First-principles data

Within r2SCAN+D3(BJ), a nanosheet of ordered In0.5Ga0.5Te (remark: doubtful) is found to have an electron affinity of 3.9 eV.

Within DFT (PBEsol), a nanosheet of Al3GaIn2S9 (in the In2GaSb3S9 lattice) (remark: doubtful) is found to have an electron affinity of 4.8 eV.

A nanosheet of BiScSb2Te6 (+0.5% equibiaxial in-plane strain) was studied in DFT (r2SCAN) (remark: doubtful), where its electron affinity equals 4.0 eV.

A sheet of BiInSe2Te was studied in SCAN (remark: doubtful), where its electron affinity equals 5.1 eV.

Within DFT-LDA, a sheet of Bi2Te2Se (+0.8% biaxial strain in its plane) is found to have an electron affinity of 4.9 eV.

A nanosheet of ordered Hf0.5Zr0.5S2 (uniaxial strain of +2% in the sheet plane, transverse to the shortest primitive vector) was studied in PBE+SOC, where its electron affinity equals 5.2 eV.

Within HSE06@PBE, a nanosheet of Hf3S4Se2 is found to have an electron affinity of 4.7 eV.

Within DFT-LDA, a nanosheet of Sb2Te3 (antimony telluride) (-3% equibiaxial in-plane strain) is found to have an electron affinity of 3.9 eV.

Within PBE+SOC, a sheet of SnSSe (remark: doubtful) is found to have an electron affinity of 5.1 eV.

A sheet of HfZrN2Br2 (+3% uniaxial strain in its plane, at right angles to a shortest lattice vector) was studied in DFT-LDA, where its electron affinity equals 4.7 eV.

Within PBE0@PBE, a nanosheet of GaSe (gallium selenide) (+2.25% equibiaxial in-plane strain) is found to have an electron affinity of 3.6 eV.

A nanosheet of In6Se5S (+2.4% equibiaxial in-plane strain) was studied in HSE06@PBE (remark: doubtful), where its electron affinity equals 4.4 eV.

A sheet of WMo3O12 was studied in DFT (PBE) (remark: doubtful), where its electron affinity equals 7.1 eV.

A sheet of Bi2Se2Te (+0.75% biaxial strain in its plane) was studied in DFT (PBE), where its electron affinity equals 5.0 eV.

A nanosheet of PtTe2 (platinum ditelluride) (uniaxially strained by +2.25% along a shortest lattice vector, transverse dimensions unchanged) was studied in DFT (PBE), where its electron affinity equals 4.1 eV.

A nanosheet of MoSSe was studied in DFT-LDA (remark: doubtful), where its electron affinity equals 3.8 eV.

Within PBEsol+D3(BJ), a nanosheet of Ga4TeSeS2 (+2% equibiaxial in-plane strain) (remark: doubtful) is found to have an electron affinity of 4.3 eV.

Within DFT (PBEsol), a sheet of BaIn2Te4 is found to have an electron affinity of 5.1 eV.

Within HSE06@PBE, a sheet of Ge5SnO6 (remark: doubtful) is found to have an electron affinity of 2.4 eV.

A nanosheet of WSe2 (tungsten diselenide) was studied in DFT (PBE), where its electron affinity equals 3.5 eV.

Within DFT (PBEsol), a nanosheet of CdSnO2 (remark: doubtful) is found to have an electron affinity of 1.8 eV.

A nanosheet of Mo2WS4TeSe (-3% equibiaxial in-plane strain) was studied in DFT (PBEsol) (remark: doubtful), where its electron affinity equals 3.6 eV.

A nanosheet of CrAgP2Se6 was studied in WC, where its electron affinity equals 4.5 eV.

Within DFT (PBEsol), a nanosheet of LiBr (lithium bromide) (+0.8% equibiaxial in-plane strain) is found to have an electron affinity of 2.0 eV.

A nanosheet of ordered WSe1.5S0.5 (+1.2% equibiaxial in-plane strain) was studied in HSE06@PBE (remark: doubtful), where its electron affinity equals 3.3 eV.

A sheet of W2TeSe3 was studied in optB88-vdW (remark: doubtful), where its electron affinity equals 3.9 eV.

Within hybrid DFT (HSE06), a sheet of TiSSe (on the lattice of MoSSe) (remark: doubtful: this k-mesh is coarse for a metal) is found to have an electron affinity of 5.5 eV.

Within DFT (PBE), a nanosheet of ordered Mo0.5W0.5Se2 is found to have an electron affinity of 3.8 eV.

Within rSCAN, a nanosheet of MoSeTe (remark: doubtful) is found to have an electron affinity of 3.7 eV.

A nanosheet of MoW2S5Se (uniaxial Δa/a_0 = -1%, with a the shortest lattice vector) was studied in DFT (PBE) (remark: doubtful), where its electron affinity equals 4.0 eV.

Within DFT (PBE), a nanosheet of PbI2 (lead iodide) (+1% equibiaxial in-plane strain) is found to have an electron affinity of 4.0 eV.

Within r2SCAN+D3(BJ), a nanosheet of Pt2SnSe3S3 (remark: doubtful) is found to have an electron affinity of 5.5 eV.